First-principles data

- Fe-Al compound Fe2Al, film, in (0001) orientation,, about 10 Å thick ({111} on the underlying cubic axes): r²SCAN magnetic moment 1.55 μB per atom
- rhombohedral ZrNb2CrC4 (zirconium niobium chromium carbide) (R3m, rhombohedral): GGA-PBEsol magnetic moment 0.19 μB per atom
- orthorhombic BaYb2NiO5 (barium ytterbium nickel oxide) (Immm, orthorhombic): r²SCAN magnetic moment 0.00 μB per atom
- (110)-oriented tetragonal Fe-Co-Al compound FeCo4Al5 surface (P4/mmm, tetragonal), 4.0 Å film: PBEsol+SOC magnetic moment 0.36 μB per atom
- tetragonal UFe2P2 (uranium iron phosphide) (I4/mmm, tetragonal): PBEsol+SOC magnetic moment 0.02 μB per atom
- CoPd2 (Immm), (001) surface, 16.2 Å film: GGA-PBEsol magnetic moment 0.90 μB per atom
- Ti-Pd-Ag compound Ti2Pd2Ag, film, in (100) orientation,, about 15 Å thick (on the ordered crystal's own axes), with Au for the outermost Pd: HSE06 magnetic moment 0.32 μB per atom
- tetragonal Sr2MgRhO6 (strontium magnesium rhodium oxide) (I4/m, tetragonal), (100) surface plane, 5.5 Å film: HSE06 (remark: not the ground state) magnetic moment 0.30 μB per atom
- (110)-oriented orthorhombic V-Fe-Ga compound V2FeGa surface (Ama2, orthorhombic), 5.6 Å film: GGA-PBEsol (remark: doubtful) magnetic moment 0.09 μB per atom
- monoclinic vanadium(III) chloride (C2/m, monoclinic): r2SCAN+D3(BJ) magnetic moment 0.50 μB per atom
- Pt5Ni4, (001) film, about 8 Å thick ({210} on the underlying cubic axes): r²SCAN magnetic moment 0.57 μB per atom
- tetragonal Mn-Al-Zn compound Mn2AlZn (P4/mmm, tetragonal): SOGGA magnetic moment 1.36 μB per atom
- Ti-Co compound TiCo3, film, in (0001) orientation,, about 8 Å thick, with Mn for the outermost Ti: GGA-PBEsol magnetic moment 1.01 μB per atom
- triclinic Cu3Nb2O8 (copper niobium oxide) (P-1, triclinic), (010) surface plane, 14.4 Å film: GGA-PBEsol (remark: not the ground state) magnetic moment 0.12 μB per atom
- (010)-oriented monoclinic Fe-Ga compound Fe5Ga surface (C2/m, monoclinic), 8.0 Å film: GGA-PBEsol magnetic moment 1.93 μB per atom
- Nb2CrMn (Fm-3m), (110) surface, 10.8 Å film: LDA magnetic moment 0.27 μB per atom
- (110)-oriented tetragonal Ir-Co compound Ir4Co5 surface (I4/mmm, tetragonal), 11.0 Å film: r2SCAN+rVV10 magnetic moment 1.27 μB per atom
- LiCe2O3H (Immm), (100) surface, 3.4 Å film: GGA-PBEsol magnetic moment 0.29 μB per atom
- (10-10)-oriented trigonal Co-Pt-Cu compound CoPtCu4 surface (P-3m1, trigonal), 13.5 Å film: HSE06 magnetic moment 0.33 μB per atom
- rhombohedral BaOsF6 (barium osmium fluoride) (R-3, rhombohedral), (11-20) surface plane, 3.7 Å film: AM05 magnetic moment 0.25 μB per atom
- Ta2Nb2CrN5 (I4mm): HSE06 (remark: not the ground state) magnetic moment 0.34 μB per atom
- Ti4RhCo (P4/mmm): LDA magnetic moment 0.00 μB per atom
- Ta-W compound Ta2W, film, in (001) orientation,, about 10 Å thick, with V for the outermost Ta: GGA-PBEsol magnetic moment 0.27 μB per atom
- TlNi3O6 (C2/m), (100) surface, 9.4 Å film: GAM magnetic moment 0.20 μB per atom